Computed values

| Compound | Space group | Case | Method | Result |
|---|---|---|---|---|
| Al4 Cu1 Ru1 | P4/mmm, No. 123 | - | PET-OMAD-S (machine-learned potential) | elastic modulus C44 51.41 GPa |
| Al3 La2 O9 Y1 | P4/mmm, No. 123 | (001)-plane biaxial strain: -0.75% | r2SCAN | mean atomic volume 10 A^3/atom |
| potassium tetrafluorocuprate(II) | C2/m, No. 12 | cell parameters taken from K₂AgF₄ | r2SCAN | net magnetization 0.1 μ_B/atom |
| Nb1 Sn1 Te4 | P3m1, No. 156 | - | LDA | electronic density of states near the Fermi level (within about 0.2 eV) 0.846 states/eV per atom |